monoclinic ZrO2 (P21/c), C on O's site next to Si on Zr's site by HSE06 hybrid DFT (remark: some electrons of Si_Zr(-2) may be the host's own) => complex binding energy (positive means attraction) for Fermi level at the conduction band minimum 0.03 eV
rhombohedral LAO, H_i–Sr_La pair by HSE06 hybrid DFT => complex binding energy (positive means attraction) for Fermi level at the valence band maximum 0.00 eV, complex binding energy (positive means attraction) for Fermi level in the middle of the gap 0.24 eV, complex binding energy (positive means attraction) for Fermi level at the conduction band minimum -0.12 eV